compound, symmetry, method, formation enthalpy [eV/atom]
monoclinic AgCrF₅, "C2/m, No. 12", r2SCAN+U, -2.28